First-principles data

1T-HfS2 (#164), Bi incorporated on the Hf sublattice (Bi_{Hf}) | r2SCAN+rVV10 | nearest-neighbour distance dNN of Bi (neighbour: S), charge -1: 2.71 Å | off-center displacement of Bi (charge state -1): 0.02 Å